Simulation summary

According to r2SCAN+U, Mn2TiF8 (space group C2/m) has a cell volume per atom of 12 Å³/atom.
According to r2SCAN+U, InCrF4 (space group C2/c) has a cell volume per atom of 14 Å³/atom.